Calculated properties

Task: estimate the r2SCAN+rVV10+SOC result for Ga4GeBi2Se [I-42m].
Answer: density of states within about 0.2 eV of the Fermi level 0.037 states/eV per atom

Q: What does optB88-vdW give for ZnAg3 [Pmmm] (lattice parameters set to MgAg3 values)?
A: The density of states within about 0.2 eV of the Fermi level is 0.297 states/eV per atom and the mean Fermi velocity is 11.24 10⁵ m/s.

Task: estimate the PBEsol result for Sc2RuCo [Fm-3m].
Answer: density of states within about 0.2 eV of the Fermi level 0.601 states/eV per atom, mean Fermi velocity 5.385 10⁵ m/s, shear modulus (Hill average) 66.00 GPa, Young's modulus (Hill average) 171.9 GPa, elastic constant C11 254.7 GPa and elastic constant C12 89.71 GPa

Task: estimate the HSE06 result for Ca4Pt [Pm-3m] (lattice parameters set to Ca4Ni values).
Answer: density of states within about 0.2 eV of the Fermi level 0.505 states/eV per atom

Task: estimate the optPBE-vdW result for RuPtO4 [Cmmm].
Answer: density of states within about 0.2 eV of the Fermi level 0.688 states/eV per atom

Task: estimate the r2SCAN-L result for molybdenum diphosphide [Cmc21].
Answer: density of states within about 0.2 eV of the Fermi level 0.179 states/eV per atom

Q: What does PBEsol give for Ca2ZnNi2 [Immm] (under biaxial strain of -0.8% in the (100) plane)?
A: The density of states within about 0.2 eV of the Fermi level is 0.513 states/eV per atom, the energy relative to the unstrained cell is 0.627 meV/atom and the mean in-plane stress, positive in tension is -0.770 GPa.

Task: estimate the LAK result for In3Te [R-3m].
Answer: density of states within about 0.2 eV of the Fermi level 0.407 states/eV per atom and mean Fermi velocity 8.629 10⁵ m/s

Q: What does SG4 give for TaVW2 [P2/m] (lattice parameters set to TaNbW2 values)?
A: The density of states within about 0.2 eV of the Fermi level is 0.983 states/eV per atom and the mean Fermi velocity is 4.166 10⁵ m/s.

Q: What does r2SCAN+rVV10 give for Au2NiIn [I-4m2]?
A: The density of states within about 0.2 eV of the Fermi level is 0.442 states/eV per atom and the mean Fermi velocity is 7.097 10⁵ m/s.

Task: estimate the MGGAC result for WMo2 [Fd-3m].
Answer: density of states within about 0.2 eV of the Fermi level 1.151 states/eV per atom

Q: What does LDA (VWN) give for copper tantalum nitride [P4/mmm]?
A: The density of states within about 0.2 eV of the Fermi level is 0.403 states/eV per atom and the mean Fermi velocity is 5.748 10⁵ m/s.

Task: estimate the PBEsol result for VS [Pnma].
Answer: density of states within about 0.2 eV of the Fermi level 0.899 states/eV per atom

Q: What does r²SCAN give for ScLaAl2Si2 [P-3m1]?
A: The density of states within about 0.2 eV of the Fermi level is 0.301 states/eV per atom, the Drude plasma energy (mean over directions) is 2.945 eV, the Drude plasma energy (along c) is 2.482 eV, the resistivity times mean free path, ρλ (mean over directions) is 28.67 10⁻¹⁶ Ω m², the resistivity times mean free path, ρλ (in the basal plane) is 25.30 10⁻¹⁶ Ω m² and the resistivity times mean free path, ρλ (along c) is 39.07 10⁻¹⁶ Ω m².

Q: What does HSE06 give for W3RuN4 [P-3m1]?
A: The density of states within about 0.2 eV of the Fermi level is 0.367 states/eV per atom.

Q: What does rMS-RPBEl give for NbRu5Si4 [P4/mmm]?
A: The density of states within about 0.2 eV of the Fermi level is 0.366 states/eV per atom.